At the r²SCAN + SOC level, holes in GeInTe3 [P-31m] (remark: The undoped crystal's own electrons and holes change the coefficient by 10 μV/K or more up to 10¹⁸ per cm³ at 600 K and up to 10¹⁹ at 900 K, and the second set's often at heavier doping and lower temperature too. Those values, of which some even have their sign reversed, hang on the gap, and on giving electrons and holes the same relaxation time. r2SCAN usually makes a gap too narrow. HSE06 gives these bands a gap of 0.78 eV) shows a Seebeck coefficient at 600 K (doping 1e+18 per cm³) of 476 μV/K, a Seebeck coefficient at 600 K (doping 1e+19 per cm³) of 351 μV/K, a Seebeck coefficient at 600 K (doping 1e+20 per cm³) of 208 μV/K and a Seebeck coefficient at 600 K (doping 1e+21 per cm³) of 106 μV/K.
At the HSE06 + SOC level, electrons in CuBe2GaSe4 [I-42m] shows a Seebeck coefficient at 600 K (doping 1e+18 per cm³) of -566 μV/K, a Seebeck coefficient at 600 K (doping 1e+19 per cm³) of -372 μV/K, a Seebeck coefficient at 600 K (doping 1e+20 per cm³) of -203 μV/K and a Seebeck coefficient at 600 K (doping 1e+21 per cm³) of -91 μV/K.
According to HSE06 + SOC, holes in CaBiO3 [R3] has a Seebeck coefficient at 600 K (doping 1e+18 per cm³) of 753 μV/K, a Seebeck coefficient at 600 K (doping 1e+19 per cm³) of 555 μV/K, a Seebeck coefficient at 600 K (doping 1e+20 per cm³) of 356 μV/K and a Seebeck coefficient at 600 K (doping 1e+21 per cm³) of 156 μV/K.
According to HSE06 + SOC, holes in Ge3Si13 [P1] has a Seebeck coefficient at 600 K (doping 1e+18 per cm³) of 592 μV/K, a Seebeck coefficient at 600 K (doping 1e+19 per cm³) of 395 μV/K, a Seebeck coefficient at 600 K (doping 1e+20 per cm³) of 208 μV/K and a Seebeck coefficient at 600 K (doping 1e+21 per cm³) of 58 μV/K.
According to HSE06 + SOC, electrons in YMgCuP2 [P3m1] has a Seebeck coefficient at 600 K (doping 1e+18 per cm³) of -613 μV/K, a Seebeck coefficient at 600 K (doping 1e+19 per cm³) of -419 μV/K, a Seebeck coefficient at 600 K (doping 1e+20 per cm³) of -230 μV/K and a Seebeck coefficient at 600 K (doping 1e+21 per cm³) of -96 μV/K.
According to HSE06 hybrid DFT, holes in wakefieldite-(Nd) (neodymium vanadate) has a Seebeck coefficient at 600 K (doping 1e+18 per cm³) of 854 μV/K, a Seebeck coefficient at 600 K (doping 1e+19 per cm³) of 656 μV/K, a Seebeck coefficient at 600 K (doping 1e+20 per cm³) of 458 μV/K and a Seebeck coefficient at 600 K (doping 1e+21 per cm³) of 262 μV/K.
According to HSE06 + SOC, holes in mercury arsenide HgAs2 [P-3m1] has a Seebeck coefficient at 600 K (doping 1e+18 per cm³) of -14 μV/K, a Seebeck coefficient at 600 K (doping 1e+19 per cm³) of 247 μV/K, a Seebeck coefficient at 600 K (doping 1e+20 per cm³) of 156 μV/K and a Seebeck coefficient at 600 K (doping 1e+21 per cm³) of 37 μV/K.
According to r²SCAN + SOC, holes in LaTiTaO6 [C2] has a Seebeck coefficient at 600 K (doping 1e+18 per cm³) of 800 μV/K, a Seebeck coefficient at 600 K (doping 1e+19 per cm³) of 602 μV/K, a Seebeck coefficient at 600 K (doping 1e+20 per cm³) of 405 μV/K and a Seebeck coefficient at 600 K (doping 1e+21 per cm³) of 216 μV/K.